amorphous HfO2 with 6.7 OH per nm², reaction O-H* + HfCl4 → O-HfCl3* + HCl at a full inhibitor layer of dichlorodimethylsilane (bound by SiMe2Cl2 + H* → SiC2H6Cl* + HCl; 3.3 per nm²), 1.19 nm² cell, gas at 10 Pa
functional: transition-state theory on ωB97M-V//r2SCAN+rVV10
remark: not checked against measurements; one patch of a glass that a learned potential made; with estimated vibrations
activation energy of the reaction from the adsorbed state, from the local Arrhenius slope at 250 °C: 1.98 eV
log10(k/s⁻¹) from the adsorbed state at 250 °C: -5.9
lg(k_rev/s⁻¹), T = 250 °C: -1.4
Arrhenius activation energy for product desorption into the gas phase at 250 °C: 0.17 eV
base-10 logarithm of the product desorption rate constant in s⁻¹ at 250 °C: 12.6
log10 of the reactive uptake coefficient at 250 °C: -16.5

bare (110) face of tungsten, reaction MoF6 → MoF5* + F* at a full inhibitor layer of butanethiol (bound by BuSH → C4H9S* + ½ H2; 6.1 per nm²), A = 1.48 nm², P = 10 Pa
functional: transition-state theory on r2SCAN+rVV10
remark: not checked against measurements; each molecule is taken to wait as the bound ion; from a constrained structure, not a true saddle; other bonds change too; the adsorbed precursor is ionized, so this holds only at about one per cell; the inhibitors move aside, over an unknown barrier; the top may be a constrained point on the way into the layer; with estimated vibrations
activation energy of the reaction from the adsorbed state, from the local Arrhenius slope at 400 °C: 1.89 eV
log10 of the frequency factor for reaction of the adsorbed molecule in s⁻¹ at 400 °C: 12.2
log10(k/s⁻¹) from the adsorbed state at 400 °C: -2.0

clean (100) surface of TiN, reaction CH3O3S* + H2 → MeSO3H + H* at a full inhibitor layer of methanesulfonic acid (bound by MeSO3H → CH3SO3* + ½ H2; 5.6 per nm²), A = 1.78 nm², P = 10 Pa
functional: transition-state theory on rev-vdW-DF2//r2SCAN+rVV10
remark: r2SCAN+rVV10 missed its lab check on layers' densities and losses
activation energy of the reaction from the adsorbed state, from the local Arrhenius slope at 250 °C: 2.60 eV
log10(k/s⁻¹) from the adsorbed state at 250 °C: -14.7
lg(k_rev/s⁻¹), T = 250 °C: 9.1
Arrhenius activation energy for product desorption into the gas phase at 250 °C: 0.91 eV
base-10 logarithm of the product desorption rate constant in s⁻¹ at 250 °C: 11.1
log10 of the reactive uptake coefficient at 250 °C: -27.5

amorphous SiO2 with 4.1 OH per nm², reaction O-H* + Ru(EtCp)2 → O-Ru(EtCp)* + EtCpH (Ru(EtCp)2 = bis(ethylcyclopentadienyl)ruthenium) at a full inhibitor layer of (dimethylamino)dimethyl(3,3,3-trifluoropropyl)silane (bound by SiMe2(C2H4CF3)(NMe2) + H* → SiC5H10F3* + C2H7N; 2.1 per nm²), 1.45 nm² cell, gas at 10 Pa
functional: transition-state theory on optB88-vdW//r2SCAN+rVV10
remark: not checked against measurements; an unconfirmed saddle; one patch of a glass that a learned potential made; the slab has a lower form; with estimated vibrations
activation energy of the reaction from the adsorbed state, from the local Arrhenius slope at 250 °C: 2.70 eV
log10(k/s⁻¹) from the adsorbed state at 250 °C: -15.0
lg(k_rev/s⁻¹), T = 250 °C: 6.0
log10 of the reactive uptake coefficient at 250 °C: -23.8

bare (0001) face of ruthenium, reaction [C6H8]H* + RuO4 → [C6H8]ORuO2(OH)* at a full inhibitor layer of 1-hexyne (bound by BuCCH → C6H9* + ½ H2; 6.3 per nm²), A = 1.57 nm², P = 10 Pa
functional: transition-state theory on r2SCAN+rVV10
remark: not checked against measurements; an unconfirmed saddle; the adsorbed precursor is ionized, so this holds only at about one per cell; with estimated vibrations
activation energy of the reaction from the adsorbed state, from the local Arrhenius slope at 250 °C: 1.19 eV
log10 of the frequency factor for reaction of the adsorbed molecule in s⁻¹ at 250 °C: 10.9
log10(k/s⁻¹) from the adsorbed state at 250 °C: -0.6